Formula, Space group, System, Functional, Remark, Result
Zr3Ag, "P4/mmm, no. 123", "Pd on the Ag site (Pd_Ag), doped at 1 in 8, biaxially strained by -1% in the (001) plane", GGA-PBEsol, -, density of states within about 0.4 eV of the Fermi energy 1.240 states/eV per atom
(010)-oriented GeC5Si2 surface, "Cm, no. 8", film thickness 6.0 Å, HSE06@PBE, -, IP 5.61 eV
WP, P-6m2, "neutral C interstitial, 36-atom cell", GGA-PBE, -, maximum host-atom displacement 0.166 angstrom
Cs2LiAgCl4, P4mm, -, GGA-PBE, -, ΔEf -1.60 eV per atom
LiInF4, Pbcn, "(010) surface, 11.7 Å film", PBEsol+D3, -, EA 6.18 eV
MgW, "Cmmm, no. 65", "Cd on the Mg site (Cd_Mg), doped at 1 in 18, biaxially strained by -1% in the (010) plane", r²SCAN, -, density of states within about 0.4 eV of the Fermi energy 0.525 states/eV per atom
(100)-oriented Si2CN4 surface, "Aea2, no. 41", film thickness 11.0 Å, HSE06@PBE, -, computed band gap 5.14 eV
(100)-oriented CaNi2P2 surface, "I4/mmm, no. 139", film thickness 5.8 Å, GGA-PBEsol, -, specific surface energy 1.38 J/m2
(11-20)-oriented Si3CGe2 surface, "P3m1, no. 156", film thickness 5.4 Å, PET-MAD-S 1.6 (machine-learned potential), -, specific surface energy 0.89 J/m2
PtPdNi2Si4, "Pm, no. 6", -, GGA-PBEsol, -, D_calc 8.288 g cm⁻³; nearest-neighbor distance averaged over all atoms 2.325 angstrom; lattice parameter a 5.310 angstrom; b-axis lattice constant 3.453 angstrom; cell length c 5.805 angstrom; angle between the a and c axes of the conventional cell 90.43 deg
W2MoReS8, -, sheet, GGA-PBEsol, -, ΔEf -0.78 eV per atom
Y2Sc3AlN6, "Cm, no. 8", -, GGA-PBEsol, doubtful: the gap is so narrow that the bands may be inverted, average electron effective mass 0.22 mₑ
InGa3AlAs5, "Cm, no. 8", "neutral antisite Al on the Ga sublattice (Al_Ga) (site 2 of 3), 30-atom cell, μi = μi(pure element)", PET-OMat-S (machine-learned potential), -, E_form -0.29 eV
PdNiGeSi, "Pm, no. 6", "Pb on the Ge site (Pb_Ge) (next to 2 Ge, 2 Ni and 4 Pd), 1 out of 8", GGA-PBE, doubtful: it includes the strain energy of another functional's geometry, substitutional energy 1.33 eV
(100)-oriented Li2VAlO4 surface, "Pmmn, no. 59", film thickness 8.1 Å, r²SCAN+D3(BJ), -, largest single-site spin moment (m_max) 1.447 μ_B
(10-10)-oriented Ta2NbN3 surface, "P-62c, no. 190", film thickness 4.5 Å, GGA-PBEsol, -, specific surface energy 3.53 J/m2